Zr₃NbC₄ (R3̄m); r2SCAN; fully quasi-harmonic mean linear thermal expansivity at T = 300 K computed with r2SCAN: 6.4 ppm/°C; degree of cancellation of the positive thermal expansivity contribution by negative-γ phonon modes at T = 300 K (r2SCAN meta-GGA): 0.00 %